- Au6Ta7 (R-3m, no. 166): N12 electronic DOS in a window of about ±0.4 eV centered on the Fermi energy 0.816 states/eV per atom
- IrLaBa2O6 (C2/m, no. 12), (001) biaxial strain, ε = -0.5%: DFT (PBEsol) electronic DOS in a window of about ±0.2 eV centered on the Fermi energy 0.351 states/eV per atom, spin polarization near the Fermi level -90.84 %, largest atomic spin magnetic moment 0.838 Bohr magnetons, total energy per atom referenced to zero strain 0.378 meV per atom, mean in-plane stress (negative in compression) -0.692 GPa
- IrMoNb2O8 (Imm2, no. 44): DFT (PBEsol) enthalpy of formation -2.10 eV atom⁻¹
- Sn2Mn3 (Pnma, no. 62), (001) biaxial strain, ε = -1.5%: HSE12 (remark: doubtful) average volume per atom 20.7 Å^3/atom